DFT results

Co5Pd intermetallic [R32], under uniaxial strain of -3% in the [1-100] direction, other dimensions fixed by SevenNet-0 (machine-learned potential) -> energy relative to the unstrained structure 8.195 meV atom⁻¹, stress along the uniaxial loading direction (positive for tension) -7.718 GPa
monoclinic ZrO2, +2.4% uniaxial strain parallel to [100] by SevenNet-l3i5 (machine-learned potential) -> energy relative to the unstrained structure 4.250 meV atom⁻¹, stress along the uniaxial loading direction (positive for tension) 4.795 GPa
indium gallium zinc oxide (InGaZnO4) [R3m], -1.5% uniaxial strain parallel to [0001] by DFT-r2SCAN -> energy relative to the unstrained structure 1.573 meV atom⁻¹, stress along the uniaxial loading direction (positive for tension) -2.845 GPa
Ga7 N4 P3 [R3m], +1% uniaxial strain parallel to [0001] by DFT-PBEsol -> energy relative to the unstrained structure 1.000 meV atom⁻¹, stress along the uniaxial loading direction (positive for tension) 2.190 GPa
MnP-type NiSi [Pnma], +0.8% biaxial strain parallel to (001) by CHGNet 0.3.0 (machine-learned potential) -> energy relative to the unstrained structure 0.465 meV atom⁻¹, ⟨σ∥⟩ (tension positive) 0.610 GPa
Pb6 S5 Se1 [C2/m], (100) in-plane biaxial strain of +3%, no out-of-plane cell relaxation by DFT-PBEsol -> energy relative to the unstrained structure 18.50 meV atom⁻¹, ⟨σ∥⟩ (tension positive) 3.583 GPa
RhPt2Pd2Au3 intermetallic [P2/m], (001) in-plane biaxial strain of -3%, no out-of-plane cell relaxation by DFT-PBE -> energy relative to the unstrained structure 41.65 meV atom⁻¹, ⟨σ∥⟩ (tension positive) -15.10 GPa
magnesium zinc oxide (MgZnO2) [Cmmm], (001) in-plane biaxial strain of +1.6%, no out-of-plane cell relaxation by DFT-PBE -> energy relative to the unstrained structure 4.458 meV atom⁻¹, ⟨σ∥⟩ (tension positive) 3.400 GPa
ScTeCl, sheet, +1.2% uniaxial strain in its plane, at right angles to a shortest lattice vector by DFT-r2SCAN -> energy relative to the unstrained structure 0.126 meV atom⁻¹, uniaxial stress (tension positive) 0.071 N/m
C1 I1 Y1, freestanding sheet, uniaxially strained in-plane by +4.5%, normal to a shortest lattice vector by PET-MAD-S 1.6 (machine-learned potential) -> energy relative to the unstrained structure 9.736 meV atom⁻¹, uniaxial stress (tension positive) 2.938 N/m
Al2 N1 P1 [R3m], -1.5% biaxial strain parallel to (0001) by MACE-MPA-0 (machine-learned potential) -> energy relative to the unstrained structure 4.553 meV atom⁻¹, ⟨σ∥⟩ (tension positive) -3.196 GPa
Cl1 O2 W1 [P4/mmm], (001) in-plane biaxial strain of +1.6%, no out-of-plane cell relaxation by PET-OMat-S (machine-learned potential) -> energy relative to the unstrained structure 13.50 meV atom⁻¹, ⟨σ∥⟩ (tension positive) 6.918 GPa
Pb4 Se3 Te1 [Pm-3m], -3.6% uniaxial strain parallel to [111] by GFN1-xTB (tight binding) -> energy relative to the unstrained structure 5.136 meV atom⁻¹, stress along the uniaxial loading direction (positive for tension) -1.606 GPa
WNb6 intermetallic [Fmmm], -2.4% uniaxial strain parallel to [100] by GFN1-xTB (tight binding) -> energy relative to the unstrained structure 3.512 meV atom⁻¹, stress along the uniaxial loading direction (positive for tension) -2.727 GPa
lead titanium tin oxide (Pb3Ti2SnO9) [P4mm], -1.5% biaxial strain parallel to (001) by DFT-PBEsol -> energy relative to the unstrained structure 0.754 meV atom⁻¹, ⟨σ∥⟩ (tension positive) -0.651 GPa
Ba3Cd2As4 [C2/m], +1% biaxial strain in the (100) plane by DFT-PBE -> energy relative to the unstrained structure 1.467 meV atom⁻¹, ⟨σ∥⟩ (tension positive) 0.794 GPa